DFT-r2SCAN gives CdAg4La5 in No. 123 an electronic density of states near the Fermi level (within about 0.2 eV) of 0.902 states/eV per atom.